[PET-MAD-S 1.6 (machine-learned potential)] ordered In0.75Ga0.25Sb [C2], V_In^0 center (site 2 of 2), 24-atom cell, from the pure elements: formation enthalpy = 0.73 eV
[rVV10] CaSb2O4 [C2/m], freestanding sheet, 1 layer: energy of cleavage = 0.39 J m-2